DFT results

compound & system & method & remark & result \\
\hline
SiH$_{2}$Cl$_{2}$* → SiH$_{2}$Cl* + Cl* on C49 TiSi$_{2}$(021) (Si-terminated, a < c < b setting) & - & RPBE//rev-vdW-DF2 & DFT didn't follow the whole path; the reactant is unbound in this method, so this means little & forward activation barrier from the adsorbed reactant 0.83 eV \\
AlHF$_{2}$(a) → AlF$_{2}$(a) + H(a) on CoAl(110)-Al/Co & - & optB88-vdW//rev-vdW-DF2 & the same calculation in rev-vdW-DF2 missed its lab check & forward activation barrier from the adsorbed reactant 0.04 eV; apparent activation energy relative to the gas-phase reactant -2.56 eV \\
MoOCl$_{4}$* dissociation to MoOCl$_{3}$* + Cl* on NH/Mo(110) with 10.7 NH species/nm² & 1.12 nm² cell & RPBE//rev-vdW-DF2 & the layer rearranges into a higher form than its reference, and a lower one may exist & forward activation barrier from the adsorbed reactant 0.39 eV; apparent activation energy relative to the gas-phase reactant -0.76 eV \\
Ni(CO)$_{3}$* → Ni(CO)$_{2}$* + CO* on Ni/Si-terminated NiSi(111) & - & r2SCAN+rVV10//rev-vdW-DF2 & the same calculation in rev-vdW-DF2 missed its lab check & forward activation barrier from the adsorbed reactant 0.00 eV \\
cyclo[CCH(O)CH$_{2}$CHCHCH]_ads → cyclo[CCH(O)CHCHCHCH]_ads + H_ads at the ruthenium (10-11) surface & - & RPBE//rev-vdW-DF2 & - & forward activation barrier from the adsorbed reactant 0.49 eV \\
the reaction CCHCC* → CHC* + C2* on Al/Ir-terminated IrAl(110) & - & optB88-vdW//rev-vdW-DF2 & the same calculation in rev-vdW-DF2 missed its lab check & forward activation barrier from the adsorbed reactant 1.13 eV \\
SiBr$_{3}$I* dissociation to SiBr$_{3}$* + I* over the hexagonal MoSi$_{2}$(10-11) surface with Si termination & - & r2SCAN+rVV10//rev-vdW-DF2 & the same calculation in rev-vdW-DF2 missed its lab check; the surface itself rearranges & forward activation barrier from the adsorbed reactant 0.30 eV; apparent activation energy relative to the gas-phase reactant -0.32 eV \\
Cl abstraction from adsorbed SiCl$_{2}$OC(CH$_{3}$)(CHC(CH$_{3}$)(O)), giving SiClOC(CH$_{3}$)(CHC(CH$_{3}$)(O))* + Cl*, on Si-terminated NiSi$_{2}$(111) & - & r2SCAN+rVV10//rev-vdW-DF2 & the same calculation in rev-vdW-DF2 missed its lab check & forward activation barrier from the adsorbed reactant 0.71 eV \\
the reaction N(CH3)2* → CH3NCH2* + H* on Al/Ni-terminated NiAl(110) & - & optB88-vdW//rev-vdW-DF2 & the same calculation in rev-vdW-DF2 missed its lab check & forward activation barrier from the adsorbed reactant 0.93 eV \\
the reaction SiCl(CH3)3* → SiCl(CH3)2* + CH3* on Ir(111) & - & r2SCAN+rVV10//rev-vdW-DF2 & the same calculation in rev-vdW-DF2 missed its lab check; a lower path, on which other bonds change too, may exist & forward activation barrier from the adsorbed reactant 1.49 eV; apparent activation energy relative to the gas-phase reactant 0.66 eV \\
elementary step BN* → B* + N* on the Si-terminated (011) facet of PtSi (indexed in the cell with b < a < c) & - & r2SCAN+rVV10//rev-vdW-DF2 & the same calculation in rev-vdW-DF2 missed its lab check; the surface itself rearranges; the barrier may be far too high, as the path may not begin at the reactant's lowest pose & forward activation barrier from the adsorbed reactant 2.75 eV \\
the reaction CNH* → CN* + H* on Si-terminated ZrSi2(021) (axes c < a < b) & - & rev-vdW-DF2 & this method missed its lab check & forward activation barrier from the adsorbed reactant 0.75 eV \\
CH$_{2}$C(O)CHC(CH$_{2}$)O(ads) → CH$_{2}$C(O)CHC(CH)O(ads) + H(ads) on the Rh(111) surface & - & optB88-vdW//rev-vdW-DF2 & the same calculation in rev-vdW-DF2 missed its lab check & forward activation barrier from the adsorbed reactant 1.20 eV \\
CHOH(a) → COH(a) + H(a) on RhAl(110)-Al/Rh & - & RPBE//rev-vdW-DF2 & - & forward activation barrier from the adsorbed reactant 0.75 eV \\
C$_{2}$H$_{4}$* → CH$_{2}$CH* + H* on the Si-terminated tetragonal WSi$_{2}$(112) surface & - & optB88-vdW//rev-vdW-DF2 & the same calculation in rev-vdW-DF2 missed its lab check & forward activation barrier from the adsorbed reactant 1.23 eV; apparent activation energy relative to the gas-phase reactant -0.14 eV \\
reaction Al(CH3CH(CH3)O)(N(CH3)2)2* → Al(N(CH3)2)2* + CH3CH(CH3)O* on Al-terminated γ-TiAl(110) & - & rev-vdW-DF2 & this method missed its lab check & forward activation barrier from the adsorbed reactant 0.74 eV; apparent activation energy relative to the gas-phase reactant -2.38 eV \\
the reaction CH3C* → CH2C* + H* on Si-terminated HfSi(210) (axes b < c < a) & - & rev-vdW-DF2 & this method missed its lab check & forward activation barrier from the adsorbed reactant 0.57 eV \\
surface reaction cyclo[CH$_{2}$CH$_{2}$CH$_{2}$CH$_{2}$CH$_{2}$CH$_{2}$]* → cyclo[CH$_{2}$CH$_{2}$CH$_{2}$CH$_{2}$CH$_{2}$CH]* + H* over the Si-terminated (110) plane of Mo$_{3}$Si & - & rev-vdW-DF2 & this method missed its lab check; the barrier may be too low, as DFT didn't follow the whole path & forward activation barrier from the adsorbed reactant 1.25 eV; apparent activation energy relative to the gas-phase reactant 0.72 eV \\
MoBr* + * → Mo* + Br* on Si-terminated Mo$_{5}$Si$_{3}$(110), with * a surface site & - & r2SCAN+rVV10//rev-vdW-DF2 & the same calculation in rev-vdW-DF2 missed its lab check; the barrier may be too low, as DFT didn't follow the whole path & forward activation barrier from the adsorbed reactant 1.43 eV \\
CHNH(ads) → HCN(ads) + H(ads) on the Cu(111) surface & - & rev-vdW-DF2 & this method missed its lab check & forward activation barrier from the adsorbed reactant 1.37 eV \\
the reaction SiH3* → SiH2* + H* on Si-terminated CoSi2(111) & - & optB88-vdW//rev-vdW-DF2 & the same calculation in rev-vdW-DF2 missed its lab check & forward activation barrier from the adsorbed reactant 0.32 eV \\
decomposition of adsorbed SiF$_{3}$CH$_{3}$ to adsorbed CH$_{3}$ and adsorbed SiF$_{3}$ on the W(110) surface & - & optB88-vdW//rev-vdW-DF2 & the same calculation in rev-vdW-DF2 missed its lab check; DFT didn't follow the whole path & forward activation barrier from the adsorbed reactant 0.65 eV; apparent activation energy relative to the gas-phase reactant 0.26 eV \\
reaction Si(CH3)2(N(C(CH3)(NCH3))(CH3))* → Me-amd* + Si(CH3)2* on Ni(111) & Me-amd: N,N'-dimethylacetamidinate & RPBE//rev-vdW-DF2 & - & forward activation barrier from the adsorbed reactant 0.26 eV \\
C$_{2}$H$_{5}$(a) → C$_{2}$H$_{4}$(a) + H(a) on CoSi(100)-Co/Si & - & rev-vdW-DF2 & this method missed its lab check & forward activation barrier from the adsorbed reactant 0.64 eV \\
surface reaction CH$_{3}$C* → CH$_{2}$C* + H* on the Si-terminated MnP-type RhSi(011) surface (axes b < a < c) & - & RPBE//rev-vdW-DF2 & - & forward activation barrier from the adsorbed reactant 0.75 eV \\
Al–ligand bond scission on Al-terminated Al$_{3}$Ta(110) (Al(N(CH$_{3}$)$_{2}$)(C$_{2}$H$_{5}$)* → Al(C$_{2}$H$_{5}$)* + N(CH$_{3}$)$_{2}$*) & - & r2SCAN+rVV10//rev-vdW-DF2 & the same calculation in rev-vdW-DF2 missed its lab check & forward activation barrier from the adsorbed reactant 1.03 eV \\
bond-breaking step Al(N(CH$_{3}$)$_{2}$)Cl$_{2}$_ads → Al(N(CH$_{3}$)$_{2}$)Cl_ads + Cl_ads on the Al/Sc-terminated Al$_{3}$Sc(111) slab & - & rev-vdW-DF2 & this method missed its lab check & forward activation barrier from the adsorbed reactant 0.30 eV; apparent activation energy relative to the gas-phase reactant -1.74 eV \\
Mo(NH)F$_{5}$* → MoNF$_{5}$* + H* on the Mo/N-terminated β-Mo$_{2}$N(001) surface & - & optB88-vdW//rev-vdW-DF2 & the same calculation in rev-vdW-DF2 missed its lab check & forward activation barrier from the adsorbed reactant 0.76 eV \\
CH$_{3}$CH$_{2}$CH$_{2}$CH$_{3}$(a) → CH$_{3}$CH$_{2}$CH$_{2}$CH$_{2}$(a) + H(a) on the (110) face of CsCl-prototype RuSi terminated by both Ru and Si & - & rev-vdW-DF2 & this method missed its lab check & forward activation barrier from the adsorbed reactant 1.03 eV; apparent activation energy relative to the gas-phase reactant 0.57 eV \\
the reaction Hf(CH3NCH2)* → Hf* + CH3NCH2* on Hf/N-terminated HfN(100) & - & RPBE//rev-vdW-DF2 & the program warned about an electronic state & forward activation barrier from the adsorbed reactant 1.55 eV \\
the reaction Ni(Me-amd)* → Ni* + Me-amd* on Ni-terminated δ-Ni2Si(100) (axes b < a < c) & Me-amd: N,N'-dimethylacetamidinate & optB88-vdW//rev-vdW-DF2 & the same calculation in rev-vdW-DF2 missed its lab check & forward activation barrier from the adsorbed reactant 0.36 eV \\
CH$_{3}$CC(ads) → CH$_{2}$CC(ads) + H(ads) on Si-terminated IrSi(011) (axes b < a < c) & - & optB88-vdW//rev-vdW-DF2 & the same calculation in rev-vdW-DF2 missed its lab check & forward activation barrier from the adsorbed reactant 1.13 eV \\